Calculated properties

Within LAK on r2SCAN geometries, a Ga atom (bonded to 5 O at 1.81 to 2.18 Å) in am-Ga2O3 (quenched sample no. 8, free of defects) (remark: such values missed their lab check; a learned potential made the glass) is found to have a quadrupole coupling C_Q of ⁷¹Ga of -13.4 MHz.

An O atom (bonded to 2 In and 1 Zn; to 3 In and 1 Zn without the defect; 1.62 Å from the defect) at interstitial H (charge +1; as a hydroxyl; nearest metals In at 2.5 Å, In at 2.6 Å, Zn at 2.6 Å, In at 2.7 Å and Zn at 2.7 Å) in amorphous InGaZnO_x (In/Ga/Zn molar ratio 5/1/3) was studied in r2SCAN (remark: such values missed their lab check; a learned potential made the glass), where its quadrupole coupling C_Q of ¹⁷O equals -2.10 MHz and its field-gradient asymmetry η equals 0.28.

Within optB86b-vdW on r2SCAN geometries, dissolved Y in Ni2Al3 (P-3m1) (rich limits set by the pure elements or spontaneous vacancies, ignoring other compounds) (remark: the same calculation in r2SCAN missed its lab check; this route is in doubt) is found to have an equilibrium activation energy of diffusion by Ni vacancies, from its most stable site (Ni-rich) of 6.23 eV, an equilibrium activation energy of diffusion by Al vacancies, from its most stable site (Ni-rich) of 2.31 eV, an equilibrium activation energy of diffusion by Ni vacancies, from its most stable site (Al-rich) of 2.11 eV and an equilibrium activation energy of diffusion by Al vacancies, from its most stable site (Al-rich) of 3.34 eV.

the reaction HCOOH* → HCOO* + H* on Mo(321) precovered with 1.8 acac per nm² (1.67 nm² cell, acac: acetylacetonate) was studied in RPBE//rev-vdW-DF2 (remark: the layer has a lower arrangement that the search missed), where its activation barrier from the adsorbed reactant equals 0.82 eV and its reverse activation barrier from the separately adsorbed products equals 1.61 eV.

the reaction cyclo[C(CH3)CH2CH2CH2CH2]* → cyclo[C(CH3)CH2CH2CH2CH]* + H* on Si-terminated HfSi(210) (axes b < c < a) was studied in RPBE//rev-vdW-DF2, where its activation barrier from the adsorbed reactant equals 0.48 eV.

B_1 on Ag(100) was studied in r2SCAN+rVV10 (remark: not checked against measurements), where its adsorption energy from the free atom (negative if bound) equals -4.235 eV.

An aluminum–hydrogen defect pair (Al_Zr–H_i) in monoclinic zirconium oxide (charge -1, spin 1/2, about C1 symmetry, nucleus: Zr with 7 O at 2.07 to 2.32 Å, 3.32 Å from the atom with the most spin) was studied in HSE06 (remark: hardly checked against measurements for such a metal; this charge is never the stable one; much of the isotropic part may be the PAW potential's error; the isotropic part is numerically unsure by about 3 MHz; the orbital term is left out, and may be large; the isotropic part lacks core polarization), where its isotropic ⁹¹Zr hyperfine coupling a equals 13.6 MHz.

Y on La's site in hexagonal La2O3 (P-3m1) (charge -1, spin 1/2, about Cs symmetry) was studied in DD-PBE0 on HSE06 geometries (remark: the defect's images may have set the spin's place), where its net spin on all the La atoms equals 0.45 electrons, its net spin on all the O atoms equals 0.48 electrons and its net spin on all the Y atoms equals 0.06 electrons.

a Si dangling bond backed by two O and one Si near the SiO2/Si(110) interface (1.4 Å into the amorphous SiO2 from interface 1, total charge 0, reaction: Si-F + H2O → Si-OH + HF) was studied in HSE06 (remark: one path at one site in one model; the products have a lower arrangement; not checked against measurements), where its reaction energy (final less initial state) equals 1.10 eV.

Within r2SCAN, a Zn atom (bonded to 5 O; to 4 O without the defect; 2.46 Å from the defect) at interstitial H (charge +1; as a hydroxyl; nearest metals Ga at 2.3 Å, Ga at 2.4 Å, Zn at 2.5 Å, Zn at 2.9 Å and Ga at 3.1 Å) in amorphous InGaZnO_x (In/Ga/Zn molar ratio 1/3/2) (remark: such values missed their lab check; a learned potential made the glass; includes a lasting rearrangement of the glass; the sign means little, as η is near 1) is found to have a quadrupole coupling C_Q of ⁶⁷Zn of 8.3 MHz and a field-gradient asymmetry η of 0.95.

a short-circuited Pd(001)/wurtzite AlN(0001)/Pd(001) capacitor (8-cation-plane slab, fcc Pd epitaxially strained to the slab, atomically abrupt contacts, no domain walls) was studied in r2SCAN+rVV10 (remark: not checked against measurements), where its lower principal strain of the electrode to fit the film (positive if tensile) equals -2.6 % and its higher principal strain of the electrode to fit the film (positive if tensile) equals -1.6 %.

The reaction N(surface) + 3 HCl(g) → 3 Cl(surface) + NH3(g) on ZrN(100), bare before modification, with each of 2.4 N per nm² replaced by 3 Cl (0.84 nm² surface cell) was studied in rev-vdW-DF2//r2SCAN+rVV10 (remark: not checked against measurements), where its mean reaction energy (from zero up to this coverage) equals -3.83 eV and its mean reaction energy (from 1.2 per nm² up to this coverage) equals -3.38 eV.

Within PBEsol ΔSCF on r2SCAN+rVV10 geometries, an N atom (in C6H18N3Sn; bonded to 2 C and Sn) of reacted Sn(NMe2)4 (split into C6H18N3Sn (on In) and C2H6N (on P)) on bare InP(110) surface (0.68 nm⁻² coverage) (remark: its lab check passed, but had no case like this; other products may be lower) is found to have a core-level N 1s binding energy (from the vacuum level of the adsorbate-free surface, calibrated to one measured line) of 402.42 eV.

F on N's site next to Ge on Ga's site in wurtzite GaN (P63mc) (net spin 1 μB at charge +2 and 0 μB at charge +1) was studied in DD-r2SCAN (remark: one charge is never the lowest (negative U); the pair isn't bound at some charges; from an extrapolated curve; such barriers missed their lab check, and real ones can be far lower), where its classical capture barrier from the configuration-coordinate curves (electron capture at charge +2) equals 0.29 eV.

Within r2SCAN, the Si dangling bond with one O and two C back-bonds close to the interface between a SiO2 overlayer and 3C-SiC(001) (0.8 Å into the 3C-SiC from interface 1, total charge +1, reaction: Si-H + H in a bond of the channel → bare Si + H2) (remark: one path at one site in one model; the bonds that change differ from those named; more than one step, with one saddle converged; the same calculation in HSE06 missed its lab check) is found to have a forward barrier of 1.41 eV and a reverse barrier of 1.35 eV.

Within r2SCAN, an O atom (of a hydroxyl; neighbours Ga at 1.91 Å (which has 5 O), Zn at 1.94 Å (4 O); H at 0.975 Å; 0.97 Å from the defect) at interstitial H (charge +1; as a hydroxyl; nearest metals Zn at 2.3 Å, Ga at 2.4 Å, Ga at 2.9 Å, Zn at 3.0 Å and Ga at 3.1 Å) in amorphous Ga-Zn-O with Ga:Zn = 2:1 (remark: such values missed their lab check; a learned potential made the glass; includes a lasting rearrangement of the glass) is found to have a quadrupole coupling C_Q of ¹⁷O of 7.26 MHz and a field-gradient asymmetry η of 0.67.